Simulation summary

Compound; Symmetry; System; Theory; Remark; Defect formation energy [eV]
Rh₅Ge₇; I4mm; Ge_Rh⁰ defect (5-fold site), 36-atom cell, Ge-rich; DFT (r2SCAN); -; 2.16
Lu₂Ge₂O₇ (lutetium pyrogermanate); C2/m; V_Lu⁰ defect, 33-atom cell, from the pure elements; BLYP; doubtful: it includes the strain energy of another functional's geometry; 14.38
V2TaNbO8; Cmm2; neutral Nb-on-V antisite (site 2 of 2), 24-atom cell, from the pure elements; DFT (r2SCAN); doubtful; 0.32
ScSbO4; I41md; neutral Sb vacancy, 24-atom cell, from the pure elements; vdW-DF-cx; doubtful: it includes the strain energy of another functional's geometry; 11.83